{"compound": "titanium dibromide (TiBr2)", "space_group": "P-3m1", "method": "revTPSS", "remark": "it relaxed far from the starting structure", "spin magnetic moment of Ti [μB]": 1.40}
{"compound": "C14 TiCr2", "space_group": "P63/mmc", "method": "r2SCAN0", "spin magnetic moment of Ti [μB]": 1.34, "spin magnetic moment of Cr [μB]": 3.57}
{"compound": "half-Heusler titanium cobalt antimonide", "space_group": "F-43m", "method": "rev-vdW-DF2", "spin magnetic moment of Ti [μB]": 0.00, "spin magnetic moment of Co [μB]": 0.00}
{"compound": "Ti5Ge3", "space_group": "P63/mcm", "method": "BEEF-vdW", "spin magnetic moment of Ti [μB]": 0.00}
{"compound": "Na2Ti2Sb2O", "space_group": "I4/mmm", "method": "r²SCAN", "spin magnetic moment of Ti [μB]": 0.53}
{"compound": "Ti2Ga", "space_group": "P63/mmc", "method": "revTPSS", "spin magnetic moment of Ti [μB]": 0.00}
{"compound": "Ti2LiO4 spinel", "method": "r2SCANh", "spin magnetic moment of Ti [μB]": 0.34}
{"compound": "corundum-type Ti2O3", "space_group": "R-3c", "method": "SCAN", "spin magnetic moment of Ti [μB]": 0.00}